DFT results

According to HSE06, Ga-site Bi (Bi(Ga)) in GaAs (gallium arsenide) has a highest stable charge of 2 e and a lowest stable charge of 0.00 e.